Simulation summary

Compound & Symmetry & System & Functional & Net spin moment of the cell [μB] & Largest spin moment on one atom [μB] \\
\hline
AlGaP₂ & R3m, No. 160 & neutral vacant P site (next to 3 Al and 1 Ga), periodic cell with 28 atoms & PBEsol & 0.999 & 0.185 \\
brucite H2MgO2 & P-3m1 & neutral Mg vacancy, 45-atom cell & vdW-DF & 2 & 0.233 \\